DFT results

When TaV$_5$Sn$_6$ (Immm, no. 71) is calculated with WC (remark: doubtful: it includes the strain energy of another functional's geometry), the energy of mixing from VSn and TaSn in the P6/mmm structure is 12.18 meV/atom.